formula & space group & theory & remark & result \\
\hline
GaAl$_{5}$PAs$_{5}$ & R3 & SCAN & - & theoretical maximum bandgap in the neighbourhood of the Fermi energy 1.830 eV; theoretical E$_{gap}$ (HOMO-LUMO) 1.830 eV \\
Cu$_{2}$CdSnTe$_{4}$ & I$\bar{4}$2m & revPBE0 & doubtful & theoretical maximum bandgap in the neighbourhood of the Fermi energy 1.299 eV \\